DFT results

Ge2 S5 Sb2 (Cm) | LDA | ΔHf -0.29 eV atom⁻¹
ordered Sn0.25Ge0.5Si0.25O2 (Cmmm), neutral oxygen vacancy (next to 1 Ge, 1 Si and 1 Sn), 24 atoms per supercell | PBEsol+D3(BJ) | calculated largest gap near EF 1.727 eV | calculated energy of the lowest unoccupied state relative to the highest occupied state 1.727 eV